[HISS] cubic gallium arsenide, defect pair of an oxygen atom occupying an arsenic lattice site and an arsenic monovacancy, μ_tot(q = +2) = 0 μB, μ_tot(q = +1) = 1 μB, q = +2 in a metastable atomic configuration (remark: one charge is never the lowest (negative U); this method missed its lab check): (1+/2+) double donor level above the valence band = 0.71 eV, (1+/2+) double donor level below the conduction band = 1.01 eV
[rev-vdW-DF2] atomic H adsorbed on Al-terminated θ-CuAl2(001) precovered with 16.4 H per nm², supercell area of 1.83 nm² (remark: this method missed its lab check on clean surfaces; the surface itself rearranges; may include a further rebuilding of the surface; the clean surface's cell may differ in width): adsorption energy penalty vs. the clean surface (positive = weaker binding) = 0.04 eV
[PBEsol] ZrSi2 (Cmcm), randomly placed F atoms on Si sites, 5.9 per 100 lattice sites, or 9% of the Si sites (remark: many defects may have changed form on relaxing): electronic density of states at the Fermi energy, N(E_F) = 0.29 states/(eV atom)
[LAK on r²SCAN geometries] amorphous ternary oxide containing indium and gallium in a mole ratio of 1 to 1, O atom (of a hydroxyl; neighbours Ga at 1.89 Å (which has 4 O), In at 2.16 Å (5 O), In at 2.61 Å (6 O); H at 1.040 Å; 1.04 Å from the defect) at interstitial H (charge +1; as a hydroxyl; nearest metals Ga at 2.4 Å, Ga at 2.7 Å, In at 2.8 Å, In at 2.8 Å and In at 2.8 Å) (remark: such values missed their lab check; a learned potential made the glass): ¹⁷O quadrupole coupling C_Q (eQV_zz/h) = 3.46 MHz, asymmetry η_Q of the quadrupole coupling tensor = 0.66
[DD-RSH-CAM] sphalerite (zinc sulfide), antimony atom occupying a zinc lattice site: nearest-neighbor Sb-S distance (charge state 0) = 2.55 Å, off-center distance of the Sb dopant, charge state 0 = 0.82 Å, nearest-neighbor Sb-S distance (charge state -1) = 2.58 Å, off-center distance of the Sb dopant, charge state -1 = 0.96 Å, nearest-neighbor Sb-S distance (charge state -2) = 2.62 Å, off-center distance of the Sb dopant, charge state -2 = 1.22 Å
[ωB97M-V/C-PCM//B3LYP-D4] aqueous cleavage of the Si-O bond of Si(OSi(OH)3)F2-OSi(OH)3 (a cluster model of SiO2) by water (helped by H3PO4), 3 additional explicit water molecules, 1 M etchant, associative mechanism (remark: this method missed its lab check; the change with temperature is unreliable): base-10 logarithm of the per-bond Eyring rate in s⁻¹ at 80 °C and an etchant concentration of 1 mol L⁻¹ = 2.0, base-10 logarithm of the per-bond Eyring rate in s⁻¹ at 160 °C and an etchant concentration of 1 mol L⁻¹ = 1.7
[TASK] N on Si's site near the interface of SiO2 on Si(001) (model 3), 0.8 Å into the a-SiO2 from interface 1 (remark: one site in one model; shallow levels aren't counted; includes a wider rearrangement of the stack; its rebonding leaves an atom further out short of a bond): ground-state charge state in the p-type limit (E_F at the Si VBM) = 1 e, q(E_F = E_C), Si = -1 e
[HSE06] C (Fd-3m), Mg on C's site next to Si on C's site, in its lowest form at each charge: change in defect formation energy at -1.5% volumetric strain under hydrostatic deformation, charge state 0 = 667 meV, change in defect formation energy at +1.5% volumetric strain under hydrostatic deformation, charge state 0 = -655 meV, formation energy relative to the unstrained crystal at -2% biaxial strain in the (001) plane, most stable orientation, defect charge 0 = 1566 meV, formation energy relative to the unstrained crystal at +2% biaxial strain in the (001) plane, most stable orientation, defect charge 0 = -1538 meV, formation energy at -1% strain under [110] uniaxial stress relative to the unstrained crystal, charge state 0, energetically most favourable orientation = 207 meV, formation energy at +1% strain under [110] uniaxial stress relative to the unstrained crystal, charge state 0, energetically most favourable orientation = -553 meV
[rev-vdW-DF2] β-Si3N4(10-10) with 4.5 NH2 and 4.5 NH per nm², band of the Si-C stretch of CH3 bonded to Si (mixed with the rock of CH3 bonded to Si; 3 modes per cell) at the reacting site after the step N-H* + SiMe3(NMe2) → N-SiMe3* + HNMe2, 1.3 nm² cell (remark: the product may have lower forms): ⟨d⟩ of the stretching bonds = 1.886 Å
[PBE0-D3(BJ)/SMD//B3LYP-D4] the aqueous cleavage of the Si-F bond of Si(SiH3)3-F (a cluster model of silicon after a halogen's etch) by acid hydrolysis with H3O⁺, 2 further explicit waters, etchant at 1 mol/L, direct path with no adduct (remark: this method missed its lab check; probably too high, as the hydronium must stay beside the bond): Gibbs energy change ΔG for forming the prereaction complex from the separated reactants at 25 °C = 28.5 kJ/mol, transition-state free energy relative to infinitely separated reactants at 25 °C (Si–O bond forms as Si–F bond breaks, with H transfer) = 81.1 kJ/mol, G_rel of the product complex (25 °C, reference: infinitely separated reactants) = 59.4 kJ/mol
[ωB97M-V/C-PCM//B3LYP-D4] aqueous oxidation of the Si-Ge bond of Si(OH)2-Ge on an edge of a ten-atom cage cut from silicon and capped with H, as on a (100) face, with Si elsewhere (a cluster model of SiGe) by peracetic acid, with 3 extra water molecules treated explicitly, 1 mol L⁻¹ etchant, oxidation via a multistep mechanism (remark: this method missed its lab check): Gibbs energy change ΔG for forming the prereaction complex from the separated reactants at 25 °C = 18.5 kJ/mol, Gibbs free energy difference ΔG at 25 °C of transition state 1 (Si-O formation accompanied by H transfer) with respect to the sum of the isolated reactants = 78.1 kJ/mol, Gibbs energy of the addition intermediate at 25 °C measured from the isolated reactants = 75.4 kJ/mol, G_rel of TS2 (Ge–O formation, Si–Ge and O–O scission, 25 °C, zero at isolated reactants) = 80.7 kJ/mol, G_rel of the product complex (25 °C, reference: infinitely separated reactants) = -436.4 kJ/mol
[DD-PBE0 on HSE06 geometries] 4H-silicon carbide, defect pair of an arsenic atom occupying a silicon lattice site and a scandium atom occupying a silicon lattice site, 4H crystal, complex on hexagonal (h) and cubic (k) silicon sites, Q = +1, electron spin 1/2, roughly Cs geometry: total spin population on the As atoms = 0.00 electrons, total spin population on the C atoms = 0.86 electrons, total spin population on the Sc atoms = 0.10 electrons, total spin population on the Si atoms = 0.04 electrons
[binary-encounter-Bethe (BEB) theory on Hartree-Fock orbitals with an ωB97M-V threshold] gaseous NbBr, name: niobium monobromide (remark: not checked against measurements): ⟨σ_ion v⟩ for Maxwellian electrons at kT_e = 2 eV = 1.1e-15 m³/s
[r²SCAN+rVV10//rev-vdW-DF2] bond scission of adsorbed SiH2F2 that gives SiHF2* and H* on rhodium (211) (remark: the same calculation in rev-vdW-DF2 missed its lab check; it probably has a faster way to split; no saddle, as the path falls straight to the products; the slab's lower magnetic state isn't used; a reactant or product has no intact minimum; further bonds break past the saddle): E_max(proposed path) − E(gas-phase reactant) = -2.30 eV
[r2SCAN] amorphous ternary oxide containing indium and zinc in a mole ratio of 1 to 5, 10 O atoms (those within 4 Å of the defect) at interstitial H (charge -1; as H on metal; nearest metals Zn at 1.7 Å, Zn at 1.7 Å, Zn at 1.7 Å, Zn at 3.3 Å and Zn at 3.4 Å) (remark: not checked against measurements; a learned potential made the glass; usually not the lowest form at this charge; without the cell's charged background, about 0.2 eV higher per unit of positive charge): average initial-state O 1s core-level binding energy shift relative to the same atoms in the defect-free structure = -0.16 eV
[HSE06] zinc-blende Si0.5Ge0.5 (F-43m), defect pair of a tin atom occupying a germanium lattice site and a silicon monovacancy, alloy with ordered site occupancies, energetically preferred defect structure taken separately for each charge (remark: the spin is unsure; not checked against measurements): lowest eigenvalue of the elastic dipole tensor in charge state 0 (positive for lattice expansion) = -15.9 eV, median of the three elastic dipole tensor eigenvalues for the defect with charge 0 (positive when the crystal tends to expand) = 0.0 eV, elastic dipole tensor, max. principal value (q = 0, > 0 for expansion) = 0.0 eV
[ωB97M-V/SMD//B3LYP-D4] the aqueous cleavage of the Si-Si bond of SiF3-Si(OH)3 (a cluster model of silicon) by HF, 3 further explicit waters, etchant at 1 mol/L, associative path (remark: this method missed its lab check; the change with temperature is unreliable): largest free energy barrier at 80 °C measured from the reactants or any preceding on- or off-pathway minimum = 88.0 kJ/mol, base-10 logarithm of the per-bond Eyring rate in s⁻¹ at 80 °C and an etchant concentration of 1 mol L⁻¹ = -0.1
[rev-vdW-DF2] α-cristobalite SiO2(101) with 4.9 single silanols per nm², band of the O-H stretch of OH bonded to Hf and Si (one mode per cell) at the reacting site before the step Hf-O-H* + Ti(OMe)4 → Hf-O-Ti(OMe)3* + MeOH (earlier: HfCl4 binds at O-H and loses Cl as HCl, then H2O replaces the grafted group's Cl with OH, releasing HCl (three times)), 1.6 nm² cell: ⟨d⟩ of the stretching bonds = 0.979 Å
[r2SCAN] alpha-alumina, defect pair of a nitrogen atom occupying an oxygen lattice site and a zirconium atom occupying an aluminum lattice site, q = 0, point group C1: average N–Al bond length over 2 bonds to the defect N = 1.861 Å, total spin magnetic moment = 0 μ_B
[r2SCAN] oxygen vacancy (V_O) close to the interface between amorphous HfO2 and amorphous Al2O3, 5.0 Å into the a-Al2O3 from interface 1 (remark: one site in one model; a metastable level in HSE06; includes a wider rearrangement of the stack; a lower state of another sort isn't counted; an unsure charge correction; a lower structure may be missing; the same calculation in HSE06 missed its lab check): E_t − E_v (+2/+1), a-HfO2 = 3.01 eV
[HSE06 on r²SCAN geometries] amorphous phase of In-Ga-Zn-O with 4:2:3 cation stoichiometry, O atom (bonded to 1 In and 3 Zn; 2.98 Å from the defect) at interstitial H (charge -1; as H on metal; nearest metals Zn at 1.6 Å, In at 2.0 Å, Zn at 2.7 Å, Zn at 2.8 Å and Zn at 3.1 Å) (remark: such values missed their lab check; a learned potential made the glass; usually not the lowest form at this charge; includes a lasting rearrangement of the glass): ¹⁷O quadrupole coupling C_Q (eQV_zz/h) = -2.32 MHz
[r²SCAN-D4/SMD//B3LYP-D4] the aqueous cleavage of the Si-Si bond of SiH3-SiH3 (a cluster model of silicon) by water, 4 further explicit waters, in pure water, associative path (remark: this method missed its lab check): Gibbs energy change ΔG for forming the prereaction complex from the separated reactants at 25 °C = 22.5 kJ/mol, Gibbs free energy at 25 °C of adduct intermediate Int1 referenced to the infinitely separated reactants = 104.3 kJ/mol, ΔG(separated reactants → TS2) for Si–Si bond cleavage at 25 °C = 120.4 kJ/mol, relative free energy of the bond-cleaved second intermediate bearing a new group on its center (25 °C, sum of isolated reactants set to zero) = 98.2 kJ/mol, Gibbs free energy of TS3 (2 H transfers) relative to the separated reactants at 25 °C = 98.1 kJ/mol, G_rel of the product complex (25 °C, reference: infinitely separated reactants) = -47.4 kJ/mol
[r²SCAN with semicore states] amorphous In-Ga oxide (In:Ga = 3:1), O atom (bonded to 2 In and 1 Ga at 1.88 to 2.11 Å), defect-free, quenched sample 6 (remark: such values missed their lab check; a learned potential made the glass): ¹⁷O quadrupole coupling C_Q (eQV_zz/h) = 4.28 MHz
[rev-vdW-DF2] NO adsorbed on Ru(0001) precovered with 1.3 hfac per nm², 1.59 nm² cell, hfac: hexafluoroacetylacetonate (remark: this method missed its lab check on clean surfaces): surface binding energy of the adsorbate, E_b (negative if bound) = -2.92 eV
[DD-PBE0 on HSE06 geometries] alpha-germanium, defect pair of substitutional silicon and interstitial hydrogen, at the measured lattice, charge 0, spin 1/2, about C3v symmetry, nucleus: Ge with 1 H at 1.74 Å and 3 Ge at 2.41 to 2.42 Å, with the most spin (remark: this charge is never the stable one; probably depends on the cell's size; the isotropic part lacks core polarization): ⁷³Ge Fermi contact hyperfine interaction = -41.8 MHz, ⁷³Ge anisotropic hf coupling A_aniso (A∥ = A_iso + 2A_aniso) = -6.54 MHz
[r2SCAN] amorphous ternary oxide containing indium and gallium in a mole ratio of 1 to 2, Ga atom (neighbours O at 1.81, 1.86 and 1.89 Å; nearest metal Ga at 3.00 Å; 1.82 Å from the defect) with the most spin in its sphere at an O vacancy with one H 2.5 Å away (charge 0; as H on metal; the missing O was bonded to 1 In and 3 Ga; the metals nearest to the vacant site are Ga at 1.8 Å, Ga at 2.0 Å, Ga at 2.3 Å, In at 2.6 Å and Ga at 3.2 Å) (remark: not checked against measurements; a learned potential made the glass; this method's Ga and In couplings were 30 to 70% too small in two measured radicals; the isotropic part lacks core polarization; this form is never the stable one in HSE06): ⁶⁹Ga Fermi-contact hyperfine constant = 2089 MHz, ⁶⁹Ga hyperfine tensor eigenvalue closest to zero = 2017 MHz, intermediate-magnitude ⁶⁹Ga A-tensor principal component = 2018 MHz, ⁶⁹Ga hyperfine principal value (largest in magnitude) = 2231 MHz
[RPBE//rev-vdW-DF2] SiClI(a) → SiCl(a) + I(a) on the Si-terminated (110) face of Mo5Si3: energy barrier for the surface reaction from the adsorbed initial state = 0.34 eV
[transition-state theory on r²SCAN+rVV10] isolated Bi adatom on Al(100) (remark: this method missed its lab check on barriers): adatom hop rate per path along the easy diffusion direction at 25 °C = 6.2 s⁻¹, adatom hop rate per path along the easy diffusion direction at 100 °C = 1200 s⁻¹, adatom hop rate per path along the easy diffusion direction at 250 °C = 470000 s⁻¹, adatom hop rate per path along the easy diffusion direction at 400 °C = 1.3e+07 s⁻¹
[transition-state theory on RPBE-D3(0) on r²SCAN+rVV10 geometries] one N atom on free-standing monolayer 1H-WS2 with one S vacancy in the upper face (remark: not checked against measurements; a lower path may be missing; the atom probably desorbs more easily than it passes; rough, by a factor of ten or more; no tunnelling): log10 k in s⁻¹ for penetration from the landing site, arrival from above, 25 °C = -108.7, log10 k in s⁻¹ for penetration from the landing site, arrival from above, 400 °C = -40.8
[RPBE at r²SCAN's lattice] HfSiO4 (I41/amd), Al on Si's site next to a vacancy of O, charge +1, Cs symmetry, local vibrational mode: the highest of 2, in a phonon gap (remark: its lab check passed, but had no case like this): harmonic vibrational wavenumber = 838 cm^-1
[r2SCAN] amorphous ternary oxide containing gallium and zinc in a mole ratio of 2 to 1, Ga atom (with a share of the trapped electrons; neighbours O at 1.87, 1.91 and 1.91 Å; nearest metal Ga at 2.52 Å; 2.47 Å from the defect) at interstitial H (charge -1; as a hydroxyl; nearest metals Zn at 2.3 Å, Ga at 2.5 Å, Ga at 3.1 Å, Zn at 3.4 Å and Ga at 3.4 Å) (remark: not checked against measurements; a learned potential made the glass; metals trap two of the electrons; without the cell's charged background, about 0.2 eV higher per unit of positive charge; with the core hole its sign may differ): initial-state ΔBE(Ga 1s) vs. the Ga mean in the defect-free film = -0.27 eV, defect-induced initial-state shift in the Ga 1s binding energy of the same atom = -0.05 eV
[transition-state theory on r²SCAN+rVV10] otherwise passivated Si(110):H surface, reaction SnH3* + H* → SnH2* + H2(g) (elimination from an adsorbed fragment; the group's H leaves with the other site's H) at two bonded surface atoms (Si-SnH3 and Si-H), cell area 1.25 nm² (remark: not checked against measurements): log₁₀(k/s⁻¹) for barrier crossing at 400 °C = -1.1, log₁₀(k/s⁻¹) for barrier crossing at 600 °C = 2.2, log₁₀(k/s⁻¹) for barrier crossing at 800 °C = 4.3, log₁₀(k/s⁻¹) for barrier crossing at 1000 °C = 5.8